Computed values

According to r2SCAN shifted to the HSE06 gap + spin-orbit coupling, CaPb2SnBr8 (P2/m) has a refractive index at 589 nm (at 40° from c) of 2.31, a refractive index at 589 nm (along b) of 2.32 and a refractive index at 589 nm (at 40° from a) of 2.36. According to r2SCAN+rVV10 shifted to the HSE06 gap, (NH4)2Nd2(CO3)(C2O4)3·2H2O (P-1) has a refractive index at 589 nm (at 18° from a) of 1.62, a refractive index at 589 nm (at 21° from b) of 1.63 and a refractive index at 589 nm (at 40° from c) of 1.70.